Calculated properties

crystal & symmetry & case & theory & remark & result \\
\hline
AlN & - & Sc substitutional on Al next to a missing Al atom (Sc_Al–v_Al), net spin 1 μB at charge -2 and 0 μB at charge -3, in a metastable form at charge -2 & HISS & from an extrapolated curve; such barriers missed their lab check, and real ones can be far lower & E_b,p (classical, CC diagram, q = -3 before capture) 1.88 eV \\
alpha-Al₂O₃ & R-3c, no. 167 & Zn substitutional on Al next to H in an interstitial position (Zn_Al–Hᵢ), net spin 0 μB at charge 0 and 1 μB at charge -1, in a metastable form at charge 0 & DD-r2SCAN & one charge is never the lowest (negative U); one vibration describes it poorly; from an extrapolated curve; such barriers missed their lab check, and real ones can be far lower & E_b,n (classical, CC diagram, q = 0 before capture) 0.26 eV; Marcus barrier height for electron trapping at the defect with charge 0 0.15 eV \\